Relaxed structures from a DFT study of Se on N's site in ScAl7N8 (Cm)

They can include metastable forms and reference structures, such as a clean host or a free molecule. Learned potentials proposed many of the starting structures, and made any amorphous part.

A periodic cell (Al28N31Sc4Se, charge -3, net moment 2 μB), relaxed in DD-RSH-CAM:
64
Lattice="-5.0116 6.3218 5.4805 5.0116 6.3218 -5.4805 -5.0257 6.3218 -5.484" pbc="T T T"
Al 0.08 11.006 -8.089
N -0.615 9.421 -7.366
Al -2.393 12.635 -7.443
Al -2.502 9.48 -7.338
N -0.487 12.638 -7.273
Al -4.949 9.543 -5.486
N -3.052 9.56 -5.539
Sc -4.929 12.632 -5.495
N -2.869 12.637 -5.548
Al -4.961 15.724 -5.497
N -3.066 15.708 -5.543
Al -1.01 6.302 -5.415
Sc 0.063 9.293 -5.444
N 2.16 9.404 -5.416
Al -2.4 11.065 -4.619
N -0.52 11.074 -4.589
Al -2.398 14.214 -4.62
Al 2.849 7.777 -4.5
Al -2.823 7.995 -4.452
N -5.584 11 -4.524
N -5.58 14.264 -4.53
N -0.932 7.888 -4.391
N -5.166 8.107 -4.406
N -5.176 17.162 -4.408
Al -0.011 4.757 -2.766
Al -0.003 7.863 -2.778
N -3.042 11.05 -2.825
Al 0.059 11.016 -2.816
Al -5.004 14.191 -2.756
N -3.048 14.22 -2.818
N 1.939 4.71 -2.738
N 1.939 7.909 -2.749
Al -5 11.089 -2.742
Al -4.928 7.95 -2.609
N -3.078 4.687 -2.532
N -3.069 7.934 -2.541
N -0.432 12.636 -2.134
Al -7.667 12.638 -1.974
N -5.826 12.649 -2.025
Al -2.311 12.638 -1.955
N -0.589 6.314 -1.912
Al -7.513 9.463 -1.857
N -5.623 9.533 -1.876
Al -2.39 3.065 -1.763
N -0.498 3.151 -1.829
Al -2.476 6.311 -1.778
N -0.494 9.473 -1.847
Al -2.383 9.555 -1.771
Se -3.775 12.54 -0.109
Al -4.949 6.321 0.036
Sc -4.92 9.689 0.04
N -7.944 12.632 -0.036
Sc -0.212 12.638 -0.021
N -3.007 6.308 0.062
N -2.818 9.518 0.06
Al -2.429 4.687 0.929
N -5.528 7.891 0.889
Al -2.425 7.924 0.928
Al -7.844 10.943 1.033
Al -2.151 11.146 0.995
N -5.968 11.042 1.116
N -3.088 4.677 2.701
Al -4.957 7.937 2.664
N -3.093 7.95 2.699

A periodic cell (Al28N31Sc4Se, net moment 1 μB), relaxed in DD-RSH-CAM with forces of up to 0.15 eV/Å left:
64
Lattice="-5.0116 6.3218 5.4805 5.0116 6.3218 -5.4805 -5.0257 6.3218 -5.484" pbc="T T T"
Al 0.042 11.023 -8.155
N -0.63 9.446 -7.378
Al -2.514 9.435 -7.281
Al -2.432 12.641 -7.317
N -0.532 12.642 -7.304
Al -0.698 6.32 -5.453
Se 1.882 6.32 -5.466
Sc 0.023 9.431 -5.463
Al -4.971 9.491 -5.46
N -3.057 9.491 -5.478
N 2.095 9.538 -5.478
Sc -4.987 12.644 -5.494
N -2.927 12.641 -5.495
Al -4.969 15.796 -5.462
N -3.055 15.791 -5.479
Al -2.444 11.047 -4.603
Al -2.445 14.235 -4.604
Al -2.589 7.935 -4.503
N -5.6 10.994 -4.521
N -0.57 11.125 -4.532
N -5.601 14.293 -4.521
N -0.71 7.865 -4.436
N -5.514 8.072 -4.417
Al 2.711 8.209 -4.351
N -5.52 17.211 -4.412
N -3.083 11.019 -2.81
Al -5.007 11.052 -2.757
Al 0.054 11.054 -2.768
Al -5.007 14.232 -2.757
N -3.084 14.265 -2.811
N -3.089 4.723 -2.678
N 1.935 4.706 -2.663
Al 0.011 4.752 -2.73
Al -4.968 7.938 -2.678
N -3.088 7.917 -2.676
Al 0.012 7.888 -2.731
N 1.938 7.932 -2.667
Al -2.393 12.642 -2.205
N -0.572 12.645 -2.069
N -0.61 6.32 -1.927
N -5.642 9.515 -1.9
Al -7.535 12.639 -1.907
N -5.633 12.642 -1.89
N -0.522 3.147 -1.822
Al -2.42 3.151 -1.828
Al -2.498 6.32 -1.838
Al -7.526 9.525 -1.802
Al -2.42 9.489 -1.826
N -0.523 9.493 -1.822
Sc -0.116 12.63 -0.064
Al -4.991 6.319 0.019
N -3.04 6.32 0.003
N -2.918 9.423 0.004
Sc -4.99 9.531 0.014
N -7.792 12.642 -0.022
Al -2.445 4.773 0.917
N -5.582 7.837 0.944
Al -2.447 7.866 0.919
Al -7.599 11.024 0.975
N -5.722 11.097 1.044
Al -2.307 10.751 1.132
N -3.07 4.735 2.712
Al -4.961 7.91 2.707
N -3.073 7.903 2.715

A periodic cell (Al28N31Sc4Se, charge -3), relaxed in DD-RSH-CAM:
64
Lattice="-5.0116 6.3218 5.4805 5.0116 6.3218 -5.4805 -5.0257 6.3218 -5.484" pbc="T T T"
Al 0.089 11.019 -8.088
Al -2.347 12.643 -7.537
N -0.627 9.442 -7.351
Al -2.514 9.464 -7.308
N -0.443 12.643 -7.233
N -2.848 12.643 -5.565
N -2.918 6.321 -5.482
N -3.048 9.536 -5.517
Al -4.949 9.558 -5.462
Sc -4.908 12.643 -5.485
Al -4.949 15.728 -5.461
N -3.047 15.751 -5.517
Al -0.849 6.321 -5.443
Sc 4.536 6.321 -5.414
Sc 0.08 9.297 -5.432
N 2.165 9.468 -5.394
Al -2.39 11.054 -4.65
Al -2.39 14.232 -4.65
Al -2.778 7.958 -4.459
N -5.579 11.032 -4.495
N -0.518 11.082 -4.548
N -5.579 14.255 -4.494
N -0.877 7.863 -4.386
Al 2.845 7.949 -4.366
N -5.225 8.145 -4.386
N -5.225 17.142 -4.385
N -3.058 11.025 -2.858
N -3.058 14.261 -2.858
Al 0.04 11.038 -2.769
N 1.886 4.678 -2.697
Al -0.027 4.758 -2.738
Al -0.027 7.885 -2.738
N 1.886 7.965 -2.696
Al -5.001 11.079 -2.708
Al -5 14.207 -2.707
Al -4.922 7.945 -2.607
N -3.06 4.701 -2.549
N -3.06 7.942 -2.549
Al -2.379 12.643 -2.185
N -0.547 12.643 -2.074
N -0.604 6.321 -1.89
N -5.639 9.523 -1.871
Al -7.655 12.643 -1.889
N -5.796 12.643 -1.939
Al -2.403 3.09 -1.75
N -0.519 3.15 -1.808
Al -2.485 6.321 -1.761
Al -7.526 9.501 -1.827
N -0.519 9.493 -1.807
Al -2.403 9.553 -1.75
Se -3.462 12.647 -0.172
Sc -4.933 9.666 0.048
Al -4.947 6.321 0.066
N -3.007 6.321 0.079
N -2.849 9.496 0.087
N -5.529 7.881 0.932
Al -2.429 4.733 0.956
Al -2.429 7.91 0.956
Al -7.789 11.006 1.022
Al -2.167 11.016 1.113
N -5.888 11.101 1.094
N -3.102 4.719 2.734
Al -4.972 7.926 2.712
N -3.102 7.923 2.734
